Simulation summary

TaRhAl₅ in P4/mmm, tetragonal, lattice fixed to that of ZrRhAl₅ / DFT (PBEsol) / elastic stiffness c33 193.7 GPa / elastic stiffness c44 65.25 GPa / polycrystalline Poisson's ratio ν (Hill average) 0.278 / longitudinal sound speed in the polycrystalline material 5.655 km/s / polycrystalline shear wave velocity 3.134 km/s / Debye temperature from elastic constants 406.7 K
Zr2TaCu3 in P4/mmm / DFT (PBEsol) / elastic stiffness c33 177.4 GPa / elastic stiffness c44 45.93 GPa / polycrystalline Poisson's ratio ν (Hill average) 0.401